Relaxed structures from a DFT study of Hf on Pt's site at the 1/2⟨110⟩ 60° dislocation in Pt (Fm-3m)

They can include metastable forms and reference structures, such as a clean host or a free molecule. Learned potentials proposed many of the starting structures, and made any amorphous part.

The defect in the dipole's cell (HfPt629), relaxed in PBEsol with the first 423 atoms held:
630
Lattice="42.2779 0 -0.6929 1.1936 27.1104 0.6847 0 0 8.3149" pbc="T T T"
Pt 40.86 10.074 -0.264
Pt 42.398 12.442 -0.335
Pt 39.259 14.587 -0.259
Pt 14.929 1.365 -0.198
Pt 39.349 7.726 -0.17
Pt 36.134 9.88 -0.16
Pt 37.696 12.225 -0.211
Pt 41.211 3.319 -0.053
Pt 37.839 5.403 -0.083
Pt 34.557 14.402 -0.139
Pt 34.724 0.798 -0.013
Pt 39.685 1.034 0.012
Pt 36.293 3.096 -0.031
Pt 32.961 19.008 -0.016
Pt 28.44 18.987 0.079
Pt 30.981 21.285 0.077
Pt 6.497 8.136 0.16
Pt 23.827 19.183 0.162
Pt 19.104 19.406 0.208
Pt 25.807 21.382 0.175
Pt 20.867 21.591 0.25
Pt 27.601 23.53 0.167
Pt 3.283 10.302 0.276
Pt 32.673 23.462 0.268
Pt 22.611 23.738 0.27
Pt 1.832 7.935 0.397
Pt 3.902 3.552 0.641
Pt 0.425 5.613 0.55
Pt 34.325 25.638 0.584
Pt 2.385 1.282 0.67
Pt 5.384 5.79 0.67
Pt 7.409 1.505 0.841
Pt 36.349 21.351 0.757
Pt 37.831 23.591 0.782
Pt 42.799 23.824 0.782
Pt 39.347 25.862 0.753
Pt 41.306 21.53 0.872
Pt 39.896 19.208 1.022
Pt 40.049 12.33 1.115
Pt 41.607 14.702 1.062
Pt 38.444 16.842 1.143
Pt 12.444 1.446 1.191
Pt 9.064 3.68 1.159
Pt 41.734 7.829 1.162
Pt 38.498 9.97 1.181
Pt 35.341 12.139 1.224
Pt 36.91 14.479 1.191
Pt 14.135 3.605 1.255
Pt 40.266 5.507 1.277
Pt 10.762 5.854 1.346
Pt 36.963 7.631 1.253
Pt 13.284 8.148 1.343
Pt 33.757 16.672 1.294
Pt 35.228 19.006 1.259
Pt 37.2 0.908 1.405
Pt 42.171 1.156 1.377
Pt 38.747 3.204 1.353
Pt 8.763 8.133 1.436
Pt 30.706 18.963 1.42
Pt 2.049 26.11 1.411
Pt 7.009 26.345 1.436
Pt 10.299 10.499 1.458
Pt 11.866 12.784 1.473
Pt 13.451 15.044 1.499
Pt 8.742 15.061 1.545
Pt 15.062 17.283 1.539
Pt 10.327 17.362 1.539
Pt 26.149 19.072 1.509
Pt 7.154 19.589 1.536
Pt 28.346 21.308 1.51
Pt 3.893 21.74 1.505
Pt 8.726 21.892 1.52
Pt 30.121 23.47 1.534
Pt 5.439 24.047 1.453
Pt 5.625 10.413 1.583
Pt 7.17 12.741 1.56
Pt 4.032 14.919 1.631
Pt 5.595 17.263 1.58
Pt 21.477 19.298 1.577
Pt 2.381 19.417 1.591
Pt 16.719 19.502 1.596
Pt 11.931 19.631 1.558
Pt 33.658 21.317 1.557
Pt 23.322 21.483 1.603
Pt 13.566 21.857 1.617
Pt 25.098 23.625 1.606
Pt 10.327 24.161 1.561
Pt 4.186 8.041 1.68
Pt 0.937 10.184 1.742
Pt 2.468 12.557 1.679
Pt 0.869 17.07 1.684
Pt 18.426 21.693 1.653
Pt 20.14 23.853 1.695
Pt 15.229 24.049 1.711
Pt 11.971 26.372 1.709
Pt 16.908 26.219 1.792
Pt 2.878 5.714 1.933
Pt 1.406 3.435 2.005
Pt 35.275 23.471 2.022
Pt 4.893 1.414 2.082
Pt 36.84 25.73 2.113
Pt 41.839 25.987 2.124
Pt 6.46 3.672 2.175
Pt 40.326 23.708 2.189
Pt 42.273 19.314 2.337
Pt 38.853 21.428 2.261
Pt 42.398 12.442 2.437
Pt 40.791 16.959 2.449
Pt 9.943 1.492 2.474
Pt 40.859 10.074 2.507
Pt 39.259 14.587 2.513
Pt 37.541 19.102 2.509
Pt 14.929 1.365 2.573
Pt 8.079 5.824 2.644
Pt 39.349 7.726 2.602
Pt 36.134 9.88 2.612
Pt 37.696 12.225 2.561
Pt 34.557 14.402 2.632
Pt 36.102 16.73 2.608
Pt 36.293 3.096 2.741
Pt 41.211 3.319 2.719
Pt 11.615 3.668 2.662
Pt 37.839 5.403 2.688
Pt 13.394 5.828 2.683
Pt 34.724 0.798 2.759
Pt 39.685 1.034 2.783
Pt 11.017 8.177 2.773
Pt 12.629 10.482 2.798
Pt 14.214 12.732 2.826
Pt 32.961 19.008 2.756
Pt 30.98 21.285 2.848
Pt 2.986 23.939 2.84
Pt 4.534 26.236 2.789
Pt 6.497 8.136 2.932
Pt 7.97 10.47 2.898
Pt 9.519 12.784 2.899
Pt 15.803 14.967 2.87
Pt 11.096 15.078 2.904
Pt 17.423 17.193 2.923
Pt 7.96 17.331 2.938
Pt 12.695 17.344 2.923
Pt 28.44 18.987 2.851
Pt 23.827 19.183 2.934
Pt 4.767 19.512 2.939
Pt 9.541 19.634 2.925
Pt 25.807 21.382 2.947
Pt 1.466 21.637 2.916
Pt 6.312 21.83 2.886
Pt 11.142 21.902 2.95
Pt 27.601 23.53 2.939
Pt 7.883 24.131 2.87
Pt 9.486 26.403 2.935
Pt 3.283 10.302 3.048
Pt 4.817 12.664 3.001
Pt 6.387 15.004 2.968
Pt 3.231 17.173 3.01
Pt 19.104 19.406 2.98
Pt 14.325 19.58 2.967
Pt 20.867 21.591 3.021
Pt 15.994 21.783 3.035
Pt 32.672 23.462 3.04
Pt 22.611 23.738 3.042
Pt 12.779 24.121 3.044
Pt 1.679 14.814 3.077
Pt 17.681 23.958 3.103
Pt 1.832 7.935 3.169
Pt 14.443 26.308 3.173
Pt 0.425 5.613 3.322
Pt 2.385 1.282 3.441
Pt 3.902 3.552 3.412
Pt 5.385 5.79 3.442
Pt 34.325 25.638 3.356
Pt 36.348 21.351 3.529
Pt 39.347 25.862 3.524
Pt 7.409 1.505 3.613
Pt 41.306 21.53 3.643
Pt 37.831 23.591 3.554
Pt 42.799 23.824 3.553
Pt 41.607 14.702 3.833
Pt 39.896 19.208 3.794
Pt 9.064 3.68 3.931
Pt 41.734 7.829 3.933
Pt 40.049 12.33 3.886
Pt 38.444 16.842 3.915
Pt 12.444 1.446 3.963
Pt 14.135 3.605 4.027
Pt 40.266 5.507 4.048
Pt 36.963 7.631 4.025
Pt 38.498 9.97 3.953
Pt 35.341 12.139 3.996
Pt 36.91 14.479 3.962
Pt 35.228 19.006 4.031
Pt 42.171 1.156 4.149
Pt 38.747 3.204 4.125
Pt 10.763 5.854 4.118
Pt 13.284 8.148 4.114
Pt 33.757 16.672 4.065
Pt 37.2 0.908 4.177
Pt 8.763 8.133 4.208
Pt 10.299 10.499 4.23
Pt 11.866 12.784 4.245
Pt 30.706 18.963 4.192
Pt 5.439 24.047 4.225
Pt 2.049 26.11 4.182
Pt 7.009 26.345 4.208
Pt 7.17 12.741 4.331
Pt 13.451 15.044 4.271
Pt 8.742 15.061 4.316
Pt 15.062 17.283 4.311
Pt 10.327 17.362 4.311
Pt 26.149 19.072 4.281
Pt 21.477 19.298 4.349
Pt 7.153 19.589 4.308
Pt 11.931 19.631 4.33
Pt 28.345 21.308 4.282
Pt 33.657 21.317 4.329
Pt 3.893 21.74 4.277
Pt 8.726 21.892 4.292
Pt 30.12 23.47 4.306
Pt 10.327 24.161 4.332
Pt 5.625 10.413 4.355
Pt 2.468 12.557 4.45
Pt 4.032 14.919 4.403
Pt 5.595 17.263 4.352
Pt 2.381 19.417 4.362
Pt 16.719 19.502 4.367
Pt 23.322 21.483 4.375
Pt 18.426 21.693 4.425
Pt 13.566 21.857 4.389
Pt 25.097 23.625 4.377
Pt 4.186 8.041 4.452
Pt 0.937 10.184 4.514
Pt 0.869 17.07 4.456
Pt 20.14 23.853 4.467
Pt 15.229 24.049 4.482
Pt 11.971 26.372 4.48
Pt 16.908 26.219 4.564
Pt 2.878 5.714 4.705
Pt 1.406 3.435 4.777
Pt 35.275 23.471 4.794
Pt 4.894 1.414 4.854
Pt 6.46 3.672 4.947
Pt 36.84 25.729 4.884
Pt 41.839 25.987 4.895
Pt 38.853 21.428 5.033
Pt 40.325 23.708 4.96
Pt 42.273 19.314 5.109
Pt 9.943 1.492 5.246
Pt 42.398 12.442 5.208
Pt 40.791 16.959 5.22
Pt 14.929 1.365 5.345
Pt 40.859 10.074 5.279
Pt 37.696 12.225 5.332
Pt 39.259 14.587 5.284
Pt 37.541 19.102 5.281
Pt 11.615 3.668 5.433
Pt 8.079 5.824 5.416
Pt 39.349 7.726 5.373
Pt 36.134 9.88 5.384
Pt 34.557 14.402 5.404
Pt 36.102 16.73 5.38
Pt 34.724 0.798 5.53
Pt 36.293 3.096 5.513
Pt 41.211 3.319 5.491
Pt 37.839 5.403 5.46
Pt 13.394 5.828 5.455
Pt 11.017 8.177 5.545
Pt 32.961 19.008 5.528
Pt 39.685 1.034 5.555
Pt 12.629 10.482 5.569
Pt 14.214 12.732 5.597
Pt 15.803 14.967 5.641
Pt 28.44 18.987 5.622
Pt 30.98 21.285 5.62
Pt 2.986 23.939 5.612
Pt 7.883 24.131 5.642
Pt 4.534 26.236 5.56
Pt 6.497 8.136 5.703
Pt 7.97 10.47 5.67
Pt 9.519 12.784 5.67
Pt 6.387 15.004 5.739
Pt 11.096 15.078 5.675
Pt 17.423 17.193 5.695
Pt 7.96 17.331 5.71
Pt 12.695 17.344 5.695
Pt 23.827 19.183 5.705
Pt 4.767 19.512 5.711
Pt 9.541 19.634 5.697
Pt 14.325 19.58 5.739
Pt 25.806 21.382 5.718
Pt 1.465 21.637 5.688
Pt 6.312 21.83 5.658
Pt 11.142 21.902 5.722
Pt 27.6 23.529 5.711
Pt 9.486 26.403 5.706
Pt 3.283 10.302 5.819
Pt 4.817 12.664 5.772
Pt 1.679 14.814 5.848
Pt 3.231 17.173 5.782
Pt 19.104 19.406 5.751
Pt 20.867 21.591 5.793
Pt 15.994 21.783 5.807
Pt 32.672 23.462 5.812
Pt 22.61 23.738 5.813
Pt 12.779 24.121 5.815
Pt 1.832 7.935 5.94
Pt 17.68 23.958 5.875
Pt 14.443 26.308 5.944
Pt 0.425 5.613 6.093
Pt 34.325 25.638 6.127
Pt 2.385 1.282 6.213
Pt 3.902 3.552 6.184
Pt 5.385 5.79 6.213
Pt 36.348 21.351 6.3
Pt 37.831 23.591 6.326
Pt 42.799 23.824 6.325
Pt 39.347 25.862 6.296
Pt 7.409 1.505 6.384
Pt 41.306 21.53 6.415
Pt 41.607 14.702 6.605
Pt 39.896 19.208 6.565
Pt 12.444 1.446 6.735
Pt 9.064 3.68 6.702
Pt 41.734 7.829 6.705
Pt 38.498 9.97 6.725
Pt 40.049 12.33 6.658
Pt 36.91 14.479 6.734
Pt 38.444 16.842 6.686
Pt 14.135 3.605 6.798
Pt 40.266 5.507 6.82
Pt 36.963 7.631 6.797
Pt 35.341 12.139 6.768
Pt 33.757 16.672 6.837
Pt 35.228 19.006 6.802
Pt 37.2 0.908 6.948
Pt 42.171 1.156 6.921
Pt 38.747 3.204 6.897
Pt 10.762 5.854 6.889
Pt 13.284 8.148 6.886
Pt 8.763 8.133 6.98
Pt 10.299 10.499 7.002
Pt 11.866 12.784 7.017
Pt 13.451 15.044 7.042
Pt 30.706 18.962 6.963
Pt 3.893 21.74 7.048
Pt 5.439 24.047 6.996
Pt 2.049 26.11 6.954
Pt 7.009 26.345 6.979
Pt 5.625 10.413 7.126
Pt 7.17 12.741 7.103
Pt 8.742 15.061 7.088
Pt 5.595 17.263 7.123
Pt 15.062 17.283 7.083
Pt 10.327 17.362 7.083
Pt 26.149 19.072 7.053
Pt 21.477 19.298 7.12
Pt 2.381 19.417 7.134
Pt 16.719 19.502 7.139
Pt 7.153 19.589 7.08
Pt 11.931 19.631 7.101
Pt 28.345 21.308 7.054
Pt 33.657 21.317 7.101
Pt 23.322 21.483 7.147
Pt 8.726 21.892 7.063
Pt 30.12 23.47 7.078
Pt 25.097 23.625 7.149
Pt 10.327 24.161 7.104
Pt 4.186 8.041 7.224
Pt 2.468 12.557 7.222
Pt 4.032 14.919 7.174
Pt 0.869 17.07 7.227
Pt 18.426 21.693 7.196
Pt 13.566 21.857 7.16
Pt 20.14 23.853 7.239
Pt 0.937 10.184 7.286
Pt 15.229 24.049 7.254
Pt 16.908 26.219 7.336
Pt 11.971 26.372 7.252
Pt 1.406 3.435 7.549
Pt 2.878 5.714 7.477
Pt 4.893 1.414 7.625
Pt 35.275 23.471 7.566
Pt 6.46 3.672 7.718
Pt 40.325 23.708 7.732
Pt 36.84 25.729 7.656
Pt 41.839 25.987 7.667
Pt 38.853 21.428 7.804
Pt 42.273 19.314 7.88
Pt 9.943 1.492 8.018
Pt 40.791 16.959 7.992
Pt 37.541 19.102 8.053
Pt 11.615 3.668 8.205
Pt 8.079 5.824 8.187
Pt 13.393 5.828 8.227
Pt 36.102 16.73 8.152
Pt 11.017 8.177 8.317
Pt 12.629 10.482 8.341
Pt 4.533 26.236 8.332
Pt 7.97 10.47 8.442
Pt 14.214 12.732 8.369
Pt 9.519 12.784 8.442
Pt 15.803 14.967 8.413
Pt 11.096 15.078 8.447
Pt 6.312 21.83 8.429
Pt 2.986 23.939 8.384
Pt 7.883 24.131 8.414
Pt 4.817 12.664 8.544
Pt 6.387 15.004 8.511
Pt 17.423 17.193 8.467
Pt 7.96 17.331 8.482
Pt 12.695 17.344 8.467
Pt 4.767 19.512 8.483
Pt 9.541 19.634 8.468
Pt 14.325 19.58 8.511
Pt 1.465 21.637 8.46
Pt 11.142 21.902 8.493
Pt 9.485 26.403 8.478
Pt 1.679 14.814 8.62
Pt 3.231 17.173 8.554
Pt 15.994 21.783 8.578
Pt 17.68 23.958 8.647
Pt 12.779 24.121 8.587
Pt 14.443 26.308 8.716
Pt 24.831 0.911 -0.369
Pt 29.766 0.763 -0.281
Pt 19.888 1.141 -0.293
Pt 26.516 3.065 -0.291
Pt 28.165 5.284 -0.189
Pt 23.309 5.445 -0.225
Pt 31.404 2.98 -0.138
Pt 33.009 5.248 -0.096
Pt 29.829 7.508 -0.146
Pt 25.01 7.639 -0.144
Pt 34.584 7.553 -0.112
Pt 31.408 9.779 -0.119
Pt 26.669 9.855 -0.123
Pt 28.278 12.093 -0.078
Pt 32.985 12.082 -0.124
Pt 23.571 12.302 -0.058
Pt 29.862 14.356 -0.052
Pt 25.169 14.504 0.009
Pt 31.429 16.642 -0.038
Pt 20.489 14.744 0.061
Pt 26.769 16.727 0.053
Pt 22.11 16.968 0.122
Pt 29.296 25.684 0.235
Pt 24.326 25.875 0.279
Pt 19.376 26.112 0.375
Pt 27.293 0.822 1.027
Pt 22.359 1.022 1.046
Pt 17.405 1.258 1.142
Pt 24.056 3.18 1.096
Pt 28.951 3.016 1.154
Pt 19.124 3.394 1.151
Pt 30.591 5.239 1.244
Pt 25.737 5.36 1.176
Pt 20.874 5.548 1.177
Pt 15.93 5.751 1.247
Pt 27.404 7.558 1.231
Pt 22.623 7.734 1.22
Pt 32.247 0.739 1.261
Pt 33.847 3.01 1.324
Pt 35.421 5.31 1.309
Pt 32.196 7.507 1.271
Pt 17.891 7.949 1.266
Pt 29.035 9.794 1.269
Pt 33.77 9.812 1.255
Pt 24.304 9.94 1.268
Pt 19.612 10.168 1.3
Pt 30.633 12.065 1.289
Pt 25.926 12.164 1.32
Pt 32.211 14.359 1.292
Pt 14.957 10.409 1.369
Pt 21.237 12.394 1.357
Pt 16.559 12.637 1.41
Pt 27.515 14.406 1.366
Pt 22.829 14.617 1.424
Pt 29.098 16.66 1.394
Pt 18.149 14.86 1.466
Pt 24.441 16.838 1.477
Pt 19.771 17.084 1.527
Pt 26.805 25.769 1.621
Pt 31.794 25.647 1.724
Pt 21.849 25.991 1.714
Pt 24.825 0.918 2.404
Pt 29.762 0.765 2.489
Pt 19.871 1.127 2.477
Pt 26.501 3.089 2.491
Pt 21.575 3.26 2.499
Pt 23.313 5.449 2.55
Pt 31.401 2.981 2.634
Pt 16.639 3.508 2.587
Pt 28.169 5.278 2.582
Pt 18.417 5.65 2.591
Pt 29.798 7.509 2.636
Hf 25.01 7.639 2.607
Pt 20.25 7.837 2.621
Pt 32.986 12.082 2.648
Pt 33.006 5.248 2.674
Pt 34.579 7.552 2.657
Pt 15.572 8.061 2.685
Pt 26.667 9.845 2.651
Pt 31.401 9.779 2.654
Pt 21.949 10.051 2.667
Pt 17.283 10.295 2.718
Pt 28.291 12.115 2.694
Pt 23.579 12.266 2.722
Pt 29.869 14.37 2.719
Pt 31.43 16.645 2.734
Pt 18.899 12.515 2.768
Pt 25.17 14.491 2.781
Pt 20.49 14.739 2.831
Pt 26.768 16.725 2.824
Pt 22.11 16.962 2.891
Pt 29.292 25.689 3.005
Pt 24.325 25.875 3.05
Pt 19.371 26.109 3.146
Pt 27.292 0.822 3.794
Pt 22.356 1.019 3.819
Pt 17.406 1.258 3.916
Pt 28.952 3.015 3.928
Pt 24.051 3.175 3.869
Pt 19.124 3.394 3.924
Pt 25.737 5.351 3.941
Pt 20.871 5.546 3.949
Pt 32.248 0.74 4.032
Pt 30.59 5.24 4.018
Pt 15.929 5.75 4.017
Pt 32.196 7.507 4.038
Pt 27.403 7.553 3.997
Pt 22.623 7.728 3.989
Pt 17.891 7.949 4.032
Pt 29.033 9.793 4.041
Pt 33.77 9.812 4.025
Pt 24.305 9.933 4.037
Pt 33.848 3.011 4.095
Pt 35.421 5.311 4.079
Pt 19.612 10.168 4.076
Pt 14.957 10.409 4.141
Pt 30.633 12.064 4.061
Pt 25.925 12.159 4.092
Pt 21.238 12.392 4.13
Pt 27.514 14.402 4.139
Pt 32.211 14.359 4.066
Pt 16.559 12.637 4.181
Pt 22.828 14.616 4.192
Pt 18.149 14.861 4.237
Pt 29.097 16.657 4.168
Pt 24.441 16.838 4.246
Pt 19.771 17.084 4.297
Pt 26.804 25.769 4.392
Pt 31.794 25.647 4.495
Pt 21.847 25.99 4.487
Pt 24.827 0.91 5.175
Pt 19.886 1.14 5.249
Pt 29.767 0.763 5.259
Pt 26.519 3.056 5.275
Pt 21.596 3.281 5.272
Pt 23.306 5.44 5.325
Pt 31.405 2.981 5.406
Pt 16.64 3.508 5.359
Pt 33.01 5.248 5.444
Pt 28.165 5.281 5.354
Pt 18.409 5.651 5.363
Pt 29.827 7.508 5.419
Pt 25.011 7.629 5.354
Pt 34.584 7.553 5.426
Pt 20.222 7.838 5.405
Pt 26.668 9.85 5.426
Pt 31.408 9.779 5.425
Pt 21.954 10.051 5.438
Pt 32.986 12.082 5.419
Pt 15.567 8.06 5.455
Pt 17.281 10.296 5.489
Pt 28.277 12.091 5.465
Pt 23.572 12.291 5.503
Pt 18.898 12.519 5.54
Pt 29.862 14.355 5.49
Pt 31.428 16.642 5.506
Pt 25.168 14.5 5.553
Pt 20.488 14.745 5.601
Pt 26.769 16.725 5.595
Pt 22.11 16.969 5.661
Pt 29.294 25.684 5.774
Pt 24.324 25.874 5.822
Pt 19.375 26.111 5.919
Pt 27.306 0.798 6.568
Pt 22.362 1.023 6.59
Pt 24.062 3.173 6.64
Pt 17.411 1.259 6.687
Pt 28.957 3.013 6.699
Pt 19.127 3.396 6.695
Pt 25.74 5.352 6.716
Pt 20.864 5.548 6.721
Pt 32.249 0.739 6.804
Pt 30.596 5.237 6.789
Pt 15.923 5.749 6.79
Pt 32.222 7.508 6.811
Pt 27.408 7.558 6.772
Pt 22.621 7.731 6.763
Pt 17.868 7.948 6.806
Pt 29.04 9.79 6.812
Pt 33.774 9.815 6.797
Pt 24.304 9.943 6.81
Pt 19.61 10.174 6.845
Pt 30.632 12.061 6.832
Pt 32.209 14.357 6.836
Pt 33.849 3.011 6.867
Pt 35.421 5.312 6.851
Pt 14.956 10.408 6.912
Pt 25.921 12.17 6.864
Pt 21.234 12.403 6.9
Pt 27.514 14.402 6.91
Pt 29.098 16.654 6.938
Pt 16.558 12.638 6.953
Pt 22.823 14.643 6.965
Pt 18.149 14.862 7.009
Pt 24.443 16.847 7.019
Pt 19.771 17.085 7.069
Pt 26.803 25.764 7.164
Pt 31.794 25.647 7.267
Pt 21.849 25.994 7.258
Pt 21.599 3.283 8.043
Pt 16.64 3.509 8.13
Pt 18.41 5.651 8.136
Pt 20.221 7.838 8.153
Pt 15.568 8.06 8.231
Pt 21.953 10.055 8.208
Pt 17.282 10.295 8.262
Pt 18.898 12.518 8.311

The defect in the perfect supercell (HfPt242), relaxed in PBEsol with the first 39 atoms held:
243
Lattice="21.6026 0 1.3858 12.0015 20.3671 1.3858 0 0 8.3149" pbc="T T T"
Pt 7.201 6.789 1.386
Pt 8.801 9.052 1.386
Pt 8.001 4.526 2.772
Pt 9.601 6.789 2.772
Pt 6.401 9.052 2.772
Pt 11.201 9.052 2.772
Pt 25.603 9.052 2.772
Pt 17.602 11.315 2.772
Pt 22.403 11.315 2.772
Pt 19.202 13.578 2.772
Pt 20.803 15.841 2.772
Pt 7.201 6.789 4.157
Pt 8.801 9.052 4.157
Pt 20.002 11.315 4.157
Pt 21.603 13.578 4.157
Pt 8.001 4.526 5.543
Pt 9.601 6.789 5.543
Pt 6.401 9.052 5.543
Pt 11.201 9.052 5.543
Pt 25.603 9.052 5.543
Pt 17.602 11.315 5.543
Pt 22.403 11.315 5.543
Pt 19.202 13.578 5.543
Pt 20.803 15.841 5.543
Pt 7.201 6.789 6.929
Pt 8.801 9.052 6.929
Pt 20.002 11.315 6.929
Pt 21.603 13.578 6.929
Pt 8.001 4.526 8.315
Pt 9.601 6.789 8.315
Pt 6.401 9.052 8.315
Pt 11.201 9.052 8.315
Pt 25.603 9.052 8.315
Pt 17.602 11.315 8.315
Pt 22.403 11.315 8.315
Pt 19.202 13.578 8.315
Pt 20.803 15.841 8.315
Pt 20.002 11.315 9.701
Pt 21.603 13.578 9.701
Pt -0.001 0 0.007
Pt 2.43 -0.001 1.404
Pt 7.211 0.001 1.387
Pt 11.997 0.001 1.386
Pt 16.805 0.003 1.39
Pt 4.006 2.263 1.391
Pt 8.804 2.267 1.387
Pt 13.601 2.263 1.391
Pt 18.402 2.262 1.39
Pt 5.6 4.526 1.387
Pt 10.403 4.528 1.387
Pt 15.203 4.53 1.391
Pt 12.001 6.789 1.386
Pt 16.8 6.796 1.387
Pt 13.599 9.054 1.387
Pt 10.4 11.315 1.387
Pt 15.204 11.315 1.387
Pt 12.003 13.573 1.388
Pt 13.601 15.84 1.393
Pt 0.003 0 2.781
Pt 4.833 0 2.777
Pt 9.598 0 2.772
Pt 14.375 0.002 2.787
Pt 19.203 0.001 2.757
Pt 1.605 2.259 2.78
Pt 6.408 2.268 2.775
Pt 11.2 2.265 2.773
Pt 16.002 2.265 2.777
Pt 20.803 2.265 2.783
Pt 3.2 4.525 2.775
Pt 12.803 4.526 2.774
Pt 22.403 4.526 2.777
Pt 17.593 4.553 2.787
Pt 4.8 6.789 2.772
Pt 14.399 6.793 2.772
Pt 19.201 6.795 2.775
Pt 24.003 6.789 2.773
Pt 15.999 9.06 2.772
Pt 20.804 9.051 2.772
Pt 8 11.316 2.772
Pt 12.803 11.309 2.773
Pt 27.203 11.312 2.773
Pt 9.603 13.574 2.776
Pt 14.404 13.576 2.773
Pt 24.001 13.578 2.773
Pt 28.803 13.577 2.774
Pt 11.212 15.816 2.789
Pt 16.002 15.842 2.776
Pt 25.604 15.841 2.774
Pt 30.406 15.845 2.777
Pt 12.803 18.106 2.78
Pt 17.608 18.103 2.774
Pt 22.404 18.103 2.772
Pt 27.208 18.107 2.776
Pt 32.007 18.108 2.777
Pt 2.428 -0.001 4.155
Pt 7.206 0 4.163
Pt 11.971 0 4.16
Pt 16.8 0.003 4.164
Pt 4.005 2.262 4.162
Pt 8.802 2.265 4.16
Pt 13.595 2.265 4.161
Pt 18.401 2.268 4.164
Pt 5.599 4.526 4.159
Pt 10.402 4.527 4.159
Pt 15.199 4.532 4.161
Pt 19.997 4.531 4.163
Pt 12 6.788 4.158
Pt 16.791 6.819 4.16
Pt 21.602 6.789 4.16
Pt 13.601 9.05 4.159
Pt 18.404 9.059 4.158
Pt 23.203 9.052 4.159
Pt 10.399 11.309 4.16
Pt 15.202 11.318 4.159
Pt 24.803 11.315 4.158
Pt 12.011 13.55 4.162
Pt 16.803 13.58 4.159
Pt 26.404 13.579 4.158
Pt 13.605 15.837 4.164
Pt 18.402 15.84 4.159
Pt 23.205 15.841 4.158
Pt 28.005 15.843 4.16
Pt 15.209 18.104 4.163
Pt 20.003 18.102 4.159
Pt 24.799 18.105 4.16
Pt 29.605 18.104 4.166
Pt 9.593 -0.001 5.547
Pt 14.373 0.002 5.537
Pt 6.401 2.264 5.547
Pt 11.197 2.264 5.547
Pt 16.001 2.264 5.548
Pt 20.802 2.265 5.55
Pt 3.2 4.527 5.547
Pt 12.802 4.526 5.545
Pt 22.402 4.525 5.549
Pt 17.592 4.553 5.538
Pt 4.803 6.789 5.543
Pt 14.399 6.792 5.547
Pt 19.201 6.795 5.546
Pt 24.003 6.789 5.546
Pt 15.999 9.06 5.546
Pt 20.803 9.052 5.544
Pt 8 11.316 5.545
Pt 12.803 11.308 5.547
Pt 27.203 11.316 5.543
Pt 9.602 13.574 5.547
Pt 14.404 13.576 5.548
Pt 24.004 13.579 5.543
Pt 28.804 13.58 5.545
Pt 11.211 15.816 5.54
Pt 16.001 15.842 5.548
Pt 25.605 15.843 5.545
Pt 30.409 15.839 5.549
Pt 17.605 18.102 5.548
Pt 22.397 18.099 5.545
Pt 27.2 18.109 5.547
Pt 4.806 0 5.551
Pt 19.202 0.002 5.574
Pt 1.597 2.262 5.551
Pt 12.802 18.105 5.551
Pt 32.006 18.102 5.551
Pt 2.398 0 6.937
Pt 7.203 -0.001 6.933
Pt 11.995 0 6.933
Pt 16.804 0.003 6.938
Pt 21.6 0.001 6.941
Pt 3.998 2.262 6.934
Pt 8.8 2.265 6.931
Pt 13.599 2.263 6.931
Pt 18.4 2.262 6.939
Pt 5.6 4.526 6.931
Pt 10.402 4.527 6.931
Pt 15.203 4.529 6.931
Pt 20.001 4.524 6.935
Pt 12.001 6.789 6.93
Pt 16.8 6.796 6.934
Pt 21.604 6.791 6.931
Pt 13.599 9.053 6.931
Pt 18.403 9.053 6.931
Pt 23.203 9.055 6.929
Pt 10.4 11.315 6.932
Pt 15.203 11.315 6.931
Pt 24.803 11.316 6.928
Pt 12.003 13.573 6.935
Pt 16.802 13.579 6.931
Pt 26.403 13.578 6.93
Pt 13.6 15.839 6.934
Pt 18.401 15.839 6.931
Pt 23.204 15.841 6.93
Pt 28.004 15.843 6.933
Pt 15.203 18.106 6.934
Pt 20.001 18.1 6.932
Pt 24.799 18.104 6.931
Pt 29.603 18.105 6.932
Pt 4.808 0 8.318
Pt 9.601 0.001 8.316
Pt 14.405 0.002 8.319
Hf 19.202 0.001 8.322
Pt 1.598 2.261 8.323
Pt 6.402 2.264 8.317
Pt 11.201 2.265 8.317
Pt 15.997 2.268 8.32
Pt 20.797 2.257 8.324
Pt 3.201 4.527 8.319
Pt 12.805 4.526 8.317
Pt 17.602 4.526 8.32
Pt 22.416 4.546 8.32
Pt 4.803 6.789 8.317
Pt 14.4 6.792 8.317
Pt 19.203 6.787 8.318
Pt 24.012 6.802 8.317
Pt 16 9.054 8.316
Pt 20.803 9.052 8.316
Pt 8 11.316 8.316
Pt 12.802 11.314 8.318
Pt 27.202 11.311 8.314
Pt 9.6 13.582 8.319
Pt 14.403 13.577 8.319
Pt 24.001 13.578 8.314
Pt 28.802 13.577 8.317
Pt 11.201 15.844 8.321
Pt 15.999 15.842 8.319
Pt 25.603 15.84 8.316
Pt 30.405 15.846 8.32
Pt 12.807 18.102 8.323
Pt 17.603 18.102 8.319
Pt 22.403 18.103 8.317
Pt 27.207 18.108 8.319
Pt 32.005 18.108 8.326
Pt 20.002 4.524 9.707
Pt 21.605 6.791 9.704
Pt 18.403 9.053 9.701
Pt 23.203 9.056 9.703
Pt 24.802 11.314 9.701
Pt 16.802 13.579 9.702
Pt 26.395 13.565 9.701
Pt 18.402 15.84 9.702
Pt 23.205 15.841 9.702
Pt 27.991 15.823 9.704
Pt 15.205 18.105 9.708
Pt 20.005 18.102 9.702
Pt 24.807 18.106 9.703
Pt 29.61 18.113 9.707
